DFT results

When a single H₂O molecule on a suspended graphene membrane with one hydrogen-passivated pore (six atoms of one ring removed, 6 edge sites, one H per site) is calculated with transition-state theory on r2SCAN+rVV10 (remark: not checked against measurements; rough, by a factor of ten or more; no tunnelling), the log10 of the rate of crossing the barrier through the sheet in s⁻¹ (per opening, from the gas at 1 bar, 25 °C) is -12.6, the log10 of the prefactor for crossing the barrier through the sheet in s⁻¹ (per opening, from the gas at 1 bar, 25 °C) is 3.3, the log10 of the rate of crossing the barrier through the sheet in s⁻¹ (per opening, from the gas at 1 bar, 400 °C) is -2.9 and the log10 of the prefactor for crossing the barrier through the sheet in s⁻¹ (per opening, from the gas at 1 bar, 400 °C) is 4.2.
When one CH₄ molecule on a suspended pristine bilayer of hexagonal SiO₂ is calculated with transition-state theory on HSE06-D3(BJ) on r2SCAN+rVV10 geometries (remark: not checked against measurements; rough, by a factor of ten or more; no tunnelling), the log10 of the rate of crossing the barrier through the sheet in s⁻¹ (per opening, from the gas at 1 bar, 25 °C) is -29.4 and the log10 of the rate of crossing the barrier through the sheet in s⁻¹ (per opening, from the gas at 1 bar, 400 °C) is -10.1.
When a single Kr atom interacting with a perfect free-standing graphene monolayer is calculated with transition-state theory on r2SCAN+rVV10 (remark: not checked against measurements; bonds of the sheet break open; rough, by a factor of ten or more; no tunnelling), the log10 of the rate of crossing the barrier through the sheet in s⁻¹ (per opening, from the gas at 1 bar, 25 °C) is -323.7, the log10 of the prefactor for crossing the barrier through the sheet in s⁻¹ (per opening, from the gas at 1 bar, 25 °C) is 5.1, the log10 of the rate of crossing the barrier through the sheet in s⁻¹ (per opening, from the gas at 1 bar, 400 °C) is -140.3 and the log10 of the prefactor for crossing the barrier through the sheet in s⁻¹ (per opening, from the gas at 1 bar, 400 °C) is 5.3.
When a free-standing h-BN monolayer with one H₂ molecule on it and a four-atom pore (one N and its three neighbours removed) whose 6 edge atoms are replaced by O is calculated with transition-state theory on r2SCAN+rVV10 (remark: not checked against measurements; rough, by a factor of ten or more; no tunnelling), the log10 of the rate of crossing the barrier through the sheet in s⁻¹ (per opening, from the gas at 1 bar, 25 °C) is 2.2, the log10 of the prefactor for crossing the barrier through the sheet in s⁻¹ (per opening, from the gas at 1 bar, 25 °C) is 6.2, the log10 of the rate of crossing the barrier through the sheet in s⁻¹ (per opening, from the gas at 1 bar, 400 °C) is 5.3 and the log10 of the prefactor for crossing the barrier through the sheet in s⁻¹ (per opening, from the gas at 1 bar, 400 °C) is 7.0.
When one He atom on free-standing graphene with a Stone-Wales defect is calculated with transition-state theory on rev-vdW-DF2 on r2SCAN+rVV10 geometries (remark: not checked against measurements; rough, by a factor of ten or more; no tunnelling), the log10 of the rate of crossing the barrier through the sheet in s⁻¹ (per opening, from the gas at 1 bar, 25 °C) is -86.1 and the log10 of the rate of crossing the barrier through the sheet in s⁻¹ (per opening, from the gas at 1 bar, 400 °C) is -34.6.
We ran transition-state theory on r2SCAN+rVV10 on one Ar atom on free-standing monolayer h-BN with a triangular nine-atom hole (six B and three N) whose 9 rim atoms each carry one H (remark: not checked against measurements; rough, by a factor of ten or more; no tunnelling) and found that its log10 of the rate of crossing the barrier through the sheet in s⁻¹ (per opening, from the gas at 1 bar, 25 °C) is 5.2, its log10 of the prefactor for crossing the barrier through the sheet in s⁻¹ (per opening, from the gas at 1 bar, 25 °C) is 6.3, its log10 of the rate of crossing the barrier through the sheet in s⁻¹ (per opening, from the gas at 1 bar, 400 °C) is 6.0 and its log10 of the prefactor for crossing the barrier through the sheet in s⁻¹ (per opening, from the gas at 1 bar, 400 °C) is 6.5.